Simulation summary

compound; case; method; remark; E_TS relative to the gas-phase reactant [eV]
reaction Mo(PhEt)2* → Mo(PhEt)* + PhEt* on Mo(321) precovered with 7.8 H per nm²; 1.67 nm² cell, PhEt: ethylbenzene; RPBE//rev-vdW-DF2; "any barrier to entering the layer is left out; DFT didn't follow the whole path"; -1.29
O2 dissociation (O2* → 2 O*) on Rh(111) with 9.9 preadsorbed CO per nm²; A = 1.01 nm²; rev-vdW-DF2; "this method missed its lab check on clean surfaces' barriers; any barrier to entering the layer is left out"; -0.86
the reaction Ir(C2H4)2(Cp)* → Ir(C2H4)2* + (Cp)* on Ir(211); -; RPBE//rev-vdW-DF2; "the saddle has no imaginary mode on a rigid slab; it probably has a faster way to split"; -2.33
the reaction CH3CH(CH3)OH* → CH3CH(CH2)OH* + H* on Ru(0001) precovered with 2.9 CH2CHCH2 per nm²; 1.02 nm² cell; r2SCAN+rVV10//rev-vdW-DF2; "the same calculation in rev-vdW-DF2 missed its lab check on clean surfaces' barriers; any barrier to entering the layer is left out"; -0.09